Simulation summary

amorphous SiO2 with 1.4 free OH per nm², etch step (*O)3SiF + HF(g) + HF(g) → (*O)2SiF2 + *OH + HF(g) (HF breaking the Si-O back bond, with a second HF as the proton's relay), at the Si that starts bonded to F at 1.58, O at 1.63, O at 1.63 and O at 1.65 Å, whose 1.65 Å bond breaks, 1.45 nm² cell; HSE06-D3(BJ)//r²SCAN+rVV10 (remark: r2SCAN+rVV10 missed its lab check on barriers; a lower path may exist; one patch of a glass that a learned potential made; one site of one small amorphous model; other bonds change too; the surface is metastable, as it has a lower form); energy of the transition state with respect to the infinitely separated reactants: 0.41 eV; transition-state energy relative to the adsorbed products: 2.85 eV
a-InGaZnO4 (cooling rate 270 K/ps), hydroxyl's O at an O vacancy holding two H (charge +2); r²SCAN ΔSCF (remark: a learned potential made the glass; some sites include a lasting rearrangement of the glass); O 1s binding energy shift scatter (1σ, 8 sites): 0.40 eV
amorphous HfO2 with 6.7×10¹⁴ OH/cm², reaction MoCl5 → MoCl4* + Cl* at a full inhibitor layer of (dimethylamino)trimethylsilane (bound by SiMe3(NMe2) + H* → SiC3H9* + C2H7N; 2.5 per nm²), less one molecule per cell,, surface cell area 1.19 nm², p = 10 Pa; transition-state theory on r²SCAN+rVV10 (remark: not checked against measurements; one patch of a glass that a learned potential made; with estimated vibrations); log10 of the frequency factor for reaction of the adsorbed molecule in s⁻¹ at 400 °C: 13.2; log10[k(400 °C)/s⁻¹] for the adsorbed precursor state reacting: -0.4
clean Ru(0001) surface, reaction AlMe3 → AlMe2* + Me* (AlMe3 = trimethylaluminium) at a full inhibitor layer of acetic acid (bound by AcOH → C2H3O2* + ½ H2; 7.6 per nm²), surface cell area 1.57 nm², p = 10 Pa; transition-state theory on r²SCAN+rVV10 (remark: not checked against measurements; from a constrained structure, not a true saddle; the inhibitors move aside, over an unknown barrier; with estimated vibrations); log10 of the frequency factor for reaction of the adsorbed molecule in s⁻¹ at 250 °C: 13.1; log10[k(250 °C)/s⁻¹] for the adsorbed precursor state reacting: -18.8